Ni3Si2 (#63), interstitial Sc by r2SCAN (remark: with the framework broken) -> single-atom scandium binding energy in the host -0.11 eV